compound & system & method & remark & activation barrier from the separately adsorbed reactants [eV] \\
\hline
the reaction Ru(C6H6)(chd)* + O* → Ru(chd)* + cyclo[CH(O)CHCHCHCHCH]* on Ru(0001) & chd: 1,3-cyclohexadiene & optB88-vdW//rev-vdW-DF2 & the same calculation in rev-vdW-DF2 missed its lab check; the path may rise further; only an estimate, as no saddle converged & 1.21 \\
step in which adsorbed WO(CH3)F3 and adsorbed H react to give adsorbed WOF3 and adsorbed CH4 on W(110) & - & RPBE//rev-vdW-DF2 & - & 1.09 \\
the reaction Co(tmeda)Cl2* + Al(CH3)2Cl* → Co(tmeda)Cl* + Al(CH3)2Cl2* on Al/Co-terminated CoAl(110) & tmeda: tetramethylethylenediamine & r2SCAN+rVV10//rev-vdW-DF2 & the same calculation in rev-vdW-DF2 missed its lab check; the energy of spin polarization is rev-vdW-DF2's; close to its periodic image, so may depend on the cell's size; may be too high, as its change with spin is borrowed; only an estimate, as no saddle converged; the slab's lower magnetic state isn't used; further bonds break past the saddle & 0.44 \\
reaction of adsorbed hfac with adsorbed HCOOH to give adsorbed Hhfac and adsorbed HCOO on Ir(211) & Hhfac: hexafluoroacetylacetone (enol), hfac: hexafluoroacetylacetonate & r2SCAN+rVV10//rev-vdW-DF2 & the same calculation in rev-vdW-DF2 missed its lab check & 0.40 \\
the reaction Pt(CH3)2(CO)2* + H* → Pt(CH3)(CO)2* + CH4* on Si-terminated PtSi(011) (axes b < a < c) & - & rev-vdW-DF2 & this method missed its lab check & 1.11 \\
conversion of Al(N(CH3)2)2* and Ti(CH3)Cl3* to Al(N(CH3)2)2Cl* and Ti(CH3)Cl2* on aluminum-terminated γ-TiAl(110) & - & rev-vdW-DF2 & this method missed its lab check; close to its periodic image, so may depend on the cell's size; a lower minimum lies just before the saddle & 0.54 \\
surface reaction between Al(CH3)3* and MoF6* giving Al(CH3)3F* and MoF5* on molybdenum (110) & - & r2SCAN+rVV10//rev-vdW-DF2 & the same calculation in rev-vdW-DF2 missed its lab check; an adsorbed state has a lower form, perhaps behind a barrier; only an estimate, as no saddle converged; the top lies below the separated reactants or products & -0.55 \\
reaction MoCl4* + SiCl3* → MoCl3* + SiCl4* on Si-terminated hexagonal MoSi2(10-11) & - & optB88-vdW//rev-vdW-DF2 & the same calculation in rev-vdW-DF2 missed its lab check; the surface itself rearranges; only an estimate, as no saddle converged; further bonds break past the saddle & 0.33 \\
step in which adsorbed CH3C(CH2)N and adsorbed O react to give adsorbed CH3C(CH)N and adsorbed OH on Co(0001) & - & optB88-vdW//rev-vdW-DF2 & the same calculation in rev-vdW-DF2 missed its lab check & 1.19 \\
the reaction Rh(acac)(cod)* + O* → Rh(CH3C(O)CHC(CH2)O)(cod)* + OH* on Rh(211) & acac: acetylacetonate, cod: 1,5-cyclooctadiene & RPBE//rev-vdW-DF2 & - & 1.08 \\
the reaction CH2* + O* → CH* + OH* on Cu(111) & - & rev-vdW-DF2 & this method missed its lab check & 1.00 \\
reaction 2 NH2* → NH3* + NH* on Mo/N-terminated β-Mo2N(001) & - & optB88-vdW//rev-vdW-DF2 & the same calculation in rev-vdW-DF2 missed its lab check; the barrier may be too low, as DFT didn't follow the whole path & 0.72 \\